Within r²SCAN, an O atom (bonded to 3 Ga; 1.94 Å from the defect) at interstitial H (charge +1; as a hydroxyl; nearest metals Ga at 2.3 Å, Ga at 2.4 Å, Ga at 2.7 Å, Ga at 2.7 Å and Ga at 3.0 Å) in amorphous Ga2O3 (a-Ga2O3) (remark: such values missed their lab check; a learned potential made the glass) is found to have a ¹⁷O C_Q of 4.98 MHz and an electric field gradient asymmetry parameter of 0.43.
Within LAK on r2SCAN geometries, an O atom (bonded to 1 In and 2 Ga; 2.79 Å from the defect) at an O vacancy holding one H (charge -1; as H on metal; the missing O was bonded to 1 In, 1 Ga and 1 Zn; nearest metals In at 1.8 Å, Zn at 2.1 Å, Ga at 2.3 Å, In at 3.2 Å and In at 3.3 Å) in amorphous InGaZnO_x (In/Ga/Zn molar ratio 2/3/1) (remark: such values missed their lab check; a learned potential made the glass; it may ionize in a larger cell; metals trap two of the electrons, and in HSE06 such forms are almost never as stable as charge +1; includes a lasting rearrangement of the glass) is found to have a ¹⁷O C_Q of 5.11 MHz.
An O atom (bonded to 2 In and 2 Zn; 3.01 Å from the defect) at an O vacancy holding one H (charge +1; as H on metal; the missing O was bonded to 3 In and 1 Ga; nearest metals Ga at 1.9 Å, In at 2.2 Å, In at 2.3 Å, In at 2.7 Å and Zn at 3.0 Å) in amorphous In-Ga-Zn oxide (In:Ga:Zn = 3:1:2) was studied in HSE06 on r2SCAN geometries (remark: such values missed their lab check; a learned potential made the glass), where its ¹⁷O C_Q equals 1.68 MHz.
An O atom (bonded to 3 Ga and 1 Zn; 3.63 Å from the defect) at interstitial H (charge +1; as a hydroxyl; nearest metals Zn at 2.3 Å, In at 2.6 Å, Ga at 2.8 Å, Zn at 2.9 Å and Ga at 2.9 Å) in amorphous InGaZnO_x (In/Ga/Zn molar ratio 1/3/2) was studied in HSE06 on r2SCAN geometries (remark: such values missed their lab check; a learned potential made the glass; includes a lasting rearrangement of the glass), where its ¹⁷O C_Q equals -3.86 MHz.
An O atom (bonded to 1 Ga and 2 Zn; 3.52 Å from the defect) at interstitial H (charge -1; as a hydroxyl; nearest metals Ga at 2.4 Å, Zn at 2.7 Å, Ga at 2.8 Å, Ga at 3.0 Å and Ga at 3.0 Å) in amorphous Ga-Zn oxide (Ga:Zn = 2:1) was studied in LAK on r2SCAN geometries (remark: such values missed their lab check; a learned potential made the glass; metals trap two of the electrons), where its ¹⁷O C_Q equals 4.37 MHz.
Within HSE06 on r2SCAN geometries, an O atom (bonded to 3 In and 1 Zn; 3.45 Å from the defect) at interstitial H (charge +1; as a hydroxyl; nearest metals Zn at 2.4 Å, Zn at 2.5 Å, Zn at 2.5 Å, In at 2.8 Å and Zn at 2.9 Å) in amorphous In-Zn oxide (In:Zn = 2:1) (remark: such values missed their lab check; a learned potential made the glass; the sign means little, as η is near 1) is found to have a ¹⁷O C_Q of 2.93 MHz.
An O atom (bonded to 3 In and 1 Ga at 1.86 to 2.44 Å) in amorphous InGaZnO_x (In/Ga/Zn molar ratio 4/1/1) (defect-free, quenched sample 7) was studied in LAK on r2SCAN geometries (remark: such values missed their lab check; a learned potential made the glass), where its ¹⁷O C_Q equals -2.40 MHz.
An O atom (bonded to 1 Ga and 2 Zn; 2.80 Å from the defect) at an O vacancy holding one H (charge +1; as H on metal; the missing O was bonded to 1 Ga and 3 Zn; nearest metals Ga at 1.9 Å, Zn at 2.1 Å, Zn at 2.7 Å, Ga at 2.8 Å and Zn at 3.1 Å) in amorphous gallium-zinc oxide (1:1 Ga:Zn) was studied in HSE06 on r2SCAN geometries (remark: such values missed their lab check; a learned potential made the glass), where its ¹⁷O C_Q equals 5.75 MHz.